Simulation summary

- CsGeFBr2 (space group P21/m): DFT-LDA E_f -1.90 eV atom⁻¹
- PdAg (space group P3m1): GGA-PBEsol ρ(300 K) 5.6 μΩ cm
- ordered Hg0.75Mg0.25S0.25Se0.75 (space group Pm): SOGGA11 calculated VBM–CBM gap 0.70 eV
- Rb2AsOF5 (space group I4mm), +1% biaxial strain in the (110) plane: DFT-LDA calculated lowest direct bandgap 3.375 eV
- ZnCdMgSe2S (space group P1): r²SCAN mean separation ⟨d⟩ between sulfur and its 4 closest neighbors 2.462 Å
- Mn2ScSi2 (space group I4/mmm): r²SCAN (remark: doubtful) Hill shear modulus 78.66 GPa, Young's modulus (Voigt–Reuss–Hill average) 196.4 GPa, elastic tensor component C11 196.8 GPa, elastic tensor component C12 116.7 GPa, elastic tensor component C13 75.67 GPa, elastic tensor component C33 240.2 GPa
- InCs3Cl6 (space group R-3): Hartree-Fock average volume per atom 41.7 Å3/atom
- Sn3S2Se4 (space group P3m1), under uniaxial strain of +1% in the [0001] direction: r2SCAN+D3(BJ) average volume per atom 25.4 Å3/atom